Calculated properties

wurtzite GaN [P63mc], interstitial F next to interstitial F, charge -2, atom: Ga with 2 F at 1.91 Å and 3 N at 1.96 to 1.97 Å, 1.9 Å from the defect; r2SCAN; ground-state partial charge on gallium from Bader analysis: 1.76 e; change in Ga Bader charge relative to the perfect crystal: 0.15 e
amorphous InGaZnO4 with 6.9 OH groups/nm², surface Ga atom (bonded to 4 O, and to F of the adsorbate; 1.5 Å below the adsorbate-free surface's top heavy atom) beside reacted F2 (split into F (on Ga and Zn) and F (on Ga)), adsorbate coverage of 0.86 per nm²; r2SCAN on r2SCAN+rVV10 geometries (remark: one small patch, and a learned potential made the glass; the surface is metastable, as it has a lower form; other products may be lower); initial-state Bader charge of Ga (no core hole): 1.97 e; QTAIM charge of Ga in the presence of the core hole, including the hole's charge: 2.36 e
bare GaAs (110) substrate, surface Ga atom (bonded to 3 As, and to Cl of the adsorbate; 0.2 Å below the adsorbate-free surface's top heavy atom) beside reacted SiCl4 (split into Cl3Si (on As) and Cl (on Ga)), adsorbate coverage of 0.74 per nm²; r2SCAN on r2SCAN+rVV10 geometries (remark: other products may be lower); initial-state Bader charge of Ga (no core hole): 0.94 e; QTAIM charge of Ga in the presence of the core hole, including the hole's charge: 0.94 e